According to DFT-r2SCAN, Mn4Fe3Ga2 [P-1, No. 2] has a shortest Fe–Fe bond length of 2.43 angstrom, a nearest-neighbour Fe–Ga distance of 2.55 angstrom, a nearest-neighbour Mn–Fe distance of 2.55 angstrom and a nearest-neighbour Mn–Ga distance of 2.59 angstrom.
According to r2SCAN+rVV10, Cs2UCd2As4 [C2/m, No. 12] has a nearest-neighbour Cd–As distance of 2.65 angstrom, a nearest-neighbour U–As distance of 2.81 angstrom and a nearest-neighbour Cs–As distance of 3.66 angstrom.
According to r2SCAN+rVV10, Pt(NH3)2(OH)2Cl2 [P21/m] has a nearest-neighbour H–O distance of 0.97 angstrom, a nearest-neighbour N–H distance of 1.02 angstrom, a nearest-neighbour Pt–O distance of 1.99 angstrom and a nearest-neighbour H–Cl distance of 2.25 angstrom.
At the DFT-r2SCAN level, Ca2Pd3Si2 [C2/m, No. 12] shows a nearest-neighbour Pd–Si distance of 2.40 angstrom and a nearest-neighbour Ca–Si distance of 3.00 angstrom.